* V4Nb (R-3m): MACE-MPA-0 (machine-learned potential) ΔEf 0.0 eV per atom
* ordered ZnSe0.8Te0.2 (#160): SevenNet-0 (machine-learned potential) ΔEf -0.7 eV per atom
* WSnTe4 (Cm): HSE (remark: doubtful: it includes the strain energy of another functional's geometry) ΔEf 0.1 eV per atom
* Ga4AlAsBi4 (Imm2): r²SCAN ΔEf -0.1 eV per atom